pyrochlore Cd2Sb2O7, ion: Cu, by: interstitial, directions: 1 by a learned potential (on structures that it relaxed and DFT didn't) => copper interstitial migration energy along the most favorable pathway (machine-learning potential) 2.42 eV
BaSr4O5 (P63/mmc) by r2SCAN+rVV10 => mass density 5.36 g/cm^3, signed distance to the hull of all other phases (positive above) 6 meV atom⁻¹, cohesive energy (E_coh) 5.42 eV/atom
τ-Ta2Ni21B6(111) slab, no spin by r²SCAN => E_vac − EF 5.0 eV
Ni3Ga3Bi(0001) slab (P-3m1), no spin by r²SCAN => E_vac − EF 3.6 eV
BiSiBO5 (P31) by r²SCAN => mass density 6.12 g/cm^3, signed distance to the hull of all other phases (positive above) 37 meV atom⁻¹, cohesive energy (E_coh) 5.74 eV/atom
Tl4SiCS6(-112) slab (P-1) by r2SCAN+rVV10 => surface energy per unit area 0.2 J m-2
CsAlSi3P4 (P21/m) by HSE => calculated min. direct gap 2.28 eV, calculated SOC-corrected band gap 2.08 eV
Ni3Sn-type UPt3 by GGA-PBEsol => E_f -0.7 eV/atom
Ti4Pt2C3 (P-3m1) by r²SCAN => net magnetization 0.0 Bohr magnetons per atom
HgAl2S4(311) slab (Fd-3m) by the study of adsorption in HSE06 (starting from r2SCAN+rVV10's structures) => energy of adsorption of CO from the Heyd–Scuseria–Ernzerhof (HSE06) functional -0.64 eV
delafossite CuInO2 (R-3m) by r2SCAN+rVV10 => E_f -1.4 eV/atom
MgHf3B8(11-21) slab (P6/mmm) by r²SCAN => surface energy per unit area 2.9 J m-2
Ti2CuSb3 (P-4m2) by r²SCAN (remark: the magnetic order is undecided) => highest magnetic moment on any atom 0.17 μ_B, saturation magnetic polarisation Js 0.04 T, absolute DOS spin polarization at EF 15 %, magnetic energy difference ΔE = E_other − EFM (lowest-energy other order) 0.0 meV per magnetic atom
ZnGeO3 ilmenite by r²SCAN => mass density 6.26 g/cm^3, signed distance to the hull of all other phases (positive above) 16 meV atom⁻¹, cohesive energy (E_coh) 4.53 eV/atom
BiRhTe (P3m1) by r2SCAN+D4 => E_f -0.2 eV/atom
Lu2Zr11C12 (P-1) by r²SCAN => E_f -0.9 eV/atom